RuCp2 adsorbed on Pt(111), with a quarter layer of O in fcc hollows (2×2), coverage 0.94 per nm², intact; rev-vdW-DF2 (remark: partly dissociated, with a bond stretched by over 18%; a bond of the surface opens); shortest bond from adsorbate C to surface Pt: 2.09 Å